| Compound | Space group | Theory | Result |
|---|---|---|---|
| K3LaCe2Se6 | C2/m | r2SCAN+rVV10 | average Bader volume per K atom 21.8 Å3; average Bader volume per La atom 22.3 Å3; average Bader volume per Ce atom 21.6 Å3; average Bader volume per Se atom 40.9 Å3 |
| Np1 O3 Tl1 | P4/mbm | r2SCAN meta-GGA | Np magnetic moment 1.73 μ_B |
| Ba1 S4 Si1 Sn1 | P2₁/m | r2SCAN+rVV10 | hole effective mass at 6 degrees from the crystallographic a direction 0.47 m_e; m_h* (∥ b) 3.4 m_e; hole effective mass at 6° from the normal to the ab plane 3.8 m_e |
| Co2 Ga4 Rh1 | I4/mmm | r2SCAN meta-GGA | unscreened intraband plasma energy 4.70 eV; lowest of the three principal unscreened plasma energies 4.09 eV; energy of the lowest plasmon mode 17.66 eV; localized surface plasmon resonance quality factor −ε_1/ε_2 at 633 nm 0.08; solar absorptance at zero transmittance 43 %; visible light transmission (VLT) through a 10 nm film 28 % |